Ni2ZrLa [Amm2] | GGA-PBEsol | D(E) averaged from about 0.2 eV below to about 0.2 eV above EF 0.829 states/eV per atom | Fermi-surface average of vF 3.186 10⁵ m/s | VRH shear modulus G 26.72 GPa | Young's modulus E in the Hill approximation 72.62 GPa | polarization-averaged intraband plasma energy 3.915 eV | directionally averaged resistivity–mean free path product 12.18 10⁻¹⁶ Ω m²
GaMn2Cr [Fm-3m], biaxial ε∥ = -1.2%, (001) plane | LDA | D(E) averaged from about 0.2 eV below to about 0.2 eV above EF 1.181 states/eV per atom | Fermi-surface average of vF 2.329 10⁵ m/s | spin polarization near EF -40.92 % | maximum site-projected spin moment 3.130 μB
CdAgCaSi2 [I-4m2] | GGA-PBEsol | D(E) averaged from about 0.2 eV below to about 0.2 eV above EF 0.189 states/eV per atom | VRH shear modulus G 43.56 GPa | Young's modulus E in the Hill approximation 110.2 GPa | C11 134.1 GPa | C12 37.92 GPa | C13 52.00 GPa
ZnPtCaSr [F-43m] | r²SCAN | D(E) averaged from about 0.2 eV below to about 0.2 eV above EF 0.635 states/eV per atom | Fermi-surface average of vF 6.691 10⁵ m/s | polarization-averaged intraband plasma energy 5.880 eV | directionally averaged resistivity–mean free path product 10.42 10⁻¹⁶ Ω m²
hcp Hf [P63/mmc] | optB88-vdW | D(E) averaged from about 0.2 eV below to about 0.2 eV above EF 0.820 states/eV per atom | Fermi-surface average of vF 3.903 10⁵ m/s
Ga3RuMg2 [R-3m] | LDA | D(E) averaged from about 0.2 eV below to about 0.2 eV above EF 0.375 states/eV per atom
Zr3PtNi2Zn3 [P-62m] | LDA | D(E) averaged from about 0.2 eV below to about 0.2 eV above EF 0.699 states/eV per atom
MgFePt2 [P4/mmm], +0.5% biaxial strain in the (001) plane | revTPSS | D(E) averaged from about 0.2 eV below to about 0.2 eV above EF 0.490 states/eV per atom | Fermi-surface average of vF 5.276 10⁵ m/s | spin polarization near EF -47.81 % | maximum site-projected spin moment 3.085 μB | energy difference ΔE with respect to the unstrained lattice 0.503 meV/atom | mean biaxial stress (tension positive) 1.206 GPa
Zr2NaPTe2 [R-3m], at the lattice parameters of NaZr2AsTe2 | r²SCAN | D(E) averaged from about 0.2 eV below to about 0.2 eV above EF 0.282 states/eV per atom
InNi2PdCo [P3m1] | GGA-PBEsol | D(E) averaged from about 0.2 eV below to about 0.2 eV above EF 1.117 states/eV per atom | spin polarization near EF -66.52 % | VRH shear modulus G 37.37 GPa | Young's modulus E in the Hill approximation 103.6 GPa | C11 210.8 GPa | C12 155.1 GPa
VP2 [C2/m], +1.6% uniaxial strain along [001] | BEEF-vdW | D(E) averaged from about 0.2 eV below to about 0.2 eV above EF 0.184 states/eV per atom | energy difference ΔE with respect to the unstrained lattice 3.240 meV/atom | stress along the uniaxial loading direction (positive for tension) 4.731 GPa
Zn5Ta [P-62m], at the lattice parameters of TaAu5 | LDA | D(E) averaged from about 0.2 eV below to about 0.2 eV above EF 0.806 states/eV per atom
InSr3O [Pm-3m], biaxial ε∥ = +1%, (001) plane | GGA-PBEsol | D(E) averaged from about 0.2 eV below to about 0.2 eV above EF 0.960 states/eV per atom | polarization-averaged intraband plasma energy 2.834 eV | intraband plasma frequency ωp (E ∥ ab) 2.772 eV | Drude plasma frequency for light polarized along c 2.955 eV | directionally averaged resistivity–mean free path product 22.14 10⁻¹⁶ Ω m² | product of resistivity and electron mean free path in the ab plane 23.98 10⁻¹⁶ Ω m²
RhCuAl6 [Cmmm] | HSE06 | D(E) averaged from about 0.2 eV below to about 0.2 eV above EF 0.324 states/eV per atom
CoIrRuNb [Pmmm], biaxial ε∥ = -0.8%, (001) plane | rMS-RPBEl | D(E) averaged from about 0.2 eV below to about 0.2 eV above EF 0.769 states/eV per atom | Fermi-surface average of vF 4.198 10⁵ m/s | energy difference ΔE with respect to the unstrained lattice 2.934 meV/atom | mean biaxial stress (tension positive) -4.071 GPa
ZnAgPd2 [Fm-3m], at a pressure of 16 GPa | SCAN+rVV10 | D(E) averaged from about 0.2 eV below to about 0.2 eV above EF 0.158 states/eV per atom | Fermi-surface average of vF 10.89 10⁵ m/s
MoZrN [P31m] | HSE06 | D(E) averaged from about 0.2 eV below to about 0.2 eV above EF 0.275 states/eV per atom
Ti2Mo2C3 [C2/m], +0.75% biaxial strain in the (001) plane | GGA-PBEsol | D(E) averaged from about 0.2 eV below to about 0.2 eV above EF 0.376 states/eV per atom | energy difference ΔE with respect to the unstrained lattice 1.991 meV/atom | mean biaxial stress (tension positive) 3.722 GPa
BAlNP [Pmc21] | LDA | D(E) averaged from about 0.2 eV below to about 0.2 eV above EF 0.202 states/eV per atom
Ta3Pd [Cmmm] | LAK | D(E) averaged from about 0.2 eV below to about 0.2 eV above EF 0.902 states/eV per atom | Fermi-surface average of vF 4.083 10⁵ m/s
Cu2AgRu3 [P4/mmm] | WC | D(E) averaged from about 0.2 eV below to about 0.2 eV above EF 1.417 states/eV per atom
AuCaBa3 [Pm-3m] | GGA-PBEsol | D(E) averaged from about 0.2 eV below to about 0.2 eV above EF 0.821 states/eV per atom | VRH shear modulus G 9.27 GPa | Young's modulus E in the Hill approximation 23.75 GPa | C11 34.10 GPa | C12 10.07 GPa | C44 7.79 GPa
MoW4Ta2 [R-3m] | HSE06 | D(E) averaged from about 0.2 eV below to about 0.2 eV above EF 0.295 states/eV per atom
W2Ta5 [R-3m] | r2SCAN+D3(BJ)-ATM | D(E) averaged from about 0.2 eV below to about 0.2 eV above EF 0.910 states/eV per atom